First-principles data

HSE06+BSE run on alpha-cristobalite SiO2 (P41212), +1% uniaxial strain along [001] finished: binding energy of the lowest direct exciton = 1.270 eV, refractive index at 589 nm with excitons = 1.522; vs experiment: unstrained SiO2 (cristobalite, P41212): refractive index = 1.49 (at 589 nm, mean index); unstrained SiO2 (α-quartz, P3121): exciton binding energy = 0.6 eV (single crystal, approximate, absorption edge minus first exciton peak)